DFT results

DFT-PBE predicts that monoclinic GdEu2O2Cl3 (C2/m) has a theoretical least direct gap of 0.10 eV.
r2SCAN+U gives Ca2HfO4 (Pbam) a theoretical least direct gap of 4.37 eV.
DFT-HSE06 gives monoclinic Lu5TlS8 (C2/m) a theoretical least direct gap of 3.16 eV.
r2SCAN+rVV10 gives tetragonal TaRb2NF4 (P4mm) a theoretical least direct gap of 2.69 eV.
DFT-PBE predicts that orthorhombic VOBr2 (Imm2) has a theoretical least direct gap of 1.20 eV.
DFT-PBE predicts that BaMg3Se4 (P63/mmc) has a theoretical least direct gap of 1.63 eV.
DFT-HSE06 predicts that orthorhombic BiPbOSF (Pnma) has a theoretical least direct gap of 1.94 eV.
DFT-HSE06 predicts that rhombohedral NbSn2LuO6 (R3m) has a theoretical least direct gap of 3.57 eV.
DFT-HSE06 predicts that tetragonal Cs2AsF5 (I4mm) has a theoretical least direct gap of 6.19 eV.
r2SCAN+U gives monoclinic LiCo2P2O8 (C2) a theoretical least direct gap of 0.88 eV.
DFT-HSE06 gives NaMo2F7 (Fm-3m) a theoretical least direct gap of 3.33 eV and a density of 4.27 g/cm³.
r2SCAN+U gives tetragonal CoTl3Cl5 (I4/mcm) a theoretical least direct gap of 2.99 eV.